Simulation summary

formula; space group; system; method; remark; result
MgSn2GeO4; -; atomically thin sheet; MACE-MPA-0 (machine-learned potential); -; E_f -1.54 eV per atom
TaMoSe2Te2; P3m1; neutral Te-on-Se antisite (next to 3 Mo), 24-atom cell; rev-vdW-DF2; -; electronic DOS in a window of about ±0.4 eV centered on the Fermi energy 0.483 states/eV per atom
bismuth antimonide; Pm-3m; -; PBE; doubtful: it includes the strain energy of another functional's geometry; mixing energy relative to Sb and Bi in the Im-3m structure -3.284 meV/atom
ordered Mg0.75Cd0.25F2; Pm-3m; -; PBEsol; -; "crystallographic density D_x 4.312 g/cm3; mean nearest-neighbor separation 2.177 angstrom; unit-cell parameter a 5.064 angstrom; mean nearest-neighbour (NN) distance of cadmium for a coordination number of 8 2.272 angstrom; mean nearest-neighbour (NN) distance of magnesium for a coordination number of 8 2.168 angstrom"
NbW; Pm-3m; -; PBE; -; "crystallographic density D_x 13.58 g/cm3; mean nearest-neighbor separation 2.801 angstrom; mean nearest-neighbour (NN) distance of niobium for a coordination number of 8 2.801 angstrom; mean nearest-neighbour (NN) distance of tungsten for a coordination number of 8 2.801 angstrom"
(11-20) delta1-molybdenum mononitride surface; -; 8.6 Å thick film; PW91; -; electronic DOS in a window of about ±0.2 eV centered on the Fermi energy 0.623 states/eV per atom
AlSnN2H; P-6m2; -; HSE06; -; "calculated largest eigenvalue gap in the neighborhood of the Fermi level 1.201 eV; calculated highest occupied to lowest unoccupied eigenvalue gap 1.201 eV"
Sc2AlN3; Immm; (001) surface, 4.6 Å film; PBEsol; -; work function Φ 3.26 eV
hexagonal close-packed rhenium; -; -; PBEsol; -; electronic DOS in a window of about ±0.4 eV centered on the Fermi energy 0.825 states/eV per atom
(10-10) NiFe surface; R-3m; 5.0 Å thick film; LDA; doubtful: it includes the strain energy of another functional's geometry; surface formation energy 3.19 J m-2
(11-20) AuCoAs2 surface; P-3m1; 5.8 Å thick film; r2SCAN; -; work function Φ 5.04 eV
boron nitride; -; carbon-on-nitrogen substitution in a sheet, 1 out of 16; PBEsol; -; "net spin magnetic moment per cell 1 Bohr magnetons; largest on-site spin moment 0.209 Bohr magnetons"
ordered In0.5Ga0.5Se; P63mc; -; PBE+D3(BJ); -; CBM effective mass 0.08 m_0
(110) AgO4I surface; I-42m; 7.4 Å thick film; HSE06@PBE; -; IP 7.89 eV
(11-20) ordered Mg0.8Cd0.2S surface; R3m; 8.1 Å thick film; MACE-MPA-0 (machine-learned potential); -; surface formation energy 0.50 J m-2
HfO2; Pca21; (100) surface, 7.8 Å film; PBEsol; -; "mean nearest-neighbor separation 1.986 angstrom; film thickness t from the outermost nuclear positions 7.284 angstrom; minimum interatomic distance 1.955 angstrom"